Q: What does LAK on r2SCAN geometries give for an O atom (bonded to 1 In and 2 Ga; 2.79 Å from the defect) at an O vacancy holding one H (charge +1; as H on metal; the missing O was bonded to 1 Ga and 2 Zn; nearest metals Ga at 1.8 Å, Zn at 2.0 Å, Zn at 2.5 Å, Zn at 3.5 Å and Zn at 3.7 Å) in amorphous phase of In-Ga-Zn-O with 1:1:2 cation stoichiometry (remark: such values missed their lab check; a learned potential made the glass)?
A: The NQCC C_Q for ¹⁷O is 5.60 MHz.

Task: estimate the PBE0-D3(BJ)//ωB97X-D3(BJ) result for the gas-phase dissociation TaF4(NHtBu) → TaF4 + NHtBu (remark: not checked against measurements).
Answer: BDE(0 K) 3.94 eV

Task: estimate the r2SCAN + Boltzmann transport with electron-phonon scattering result for ScCu2 (space group I4/mmm) (remark: this method missed its lab check on Hall coefficients for a constant mean free path).
Answer: weak-field ordinary Hall coefficient at 295 K with the magnetic field along the a axis -2.23 ×10⁻¹⁰ m³/C, low-field ordinary Hall coefficient RH at 295 K for B ∥ c 1.57 ×10⁻¹⁰ m³/C, direction-averaged initial slope dρ_H/dB of the ordinary Hall resistivity at 295 K (negative if electron-like) -0.964 ×10⁻¹⁰ m³/C and phonon-limited Hall mobility at 295 K from direction-averaged transport coefficients 7.6 cm² V⁻¹ s⁻¹

Q: What does B2GP-PLYP-D3(BJ)//ωB97X-D3(BJ) give for gas-phase negative ion formation via e⁻ + CHBr3 → CBr3 + H⁻ (remark: not checked against measurements)?
A: The thermodynamic threshold energy at 0 K is 3.37 eV.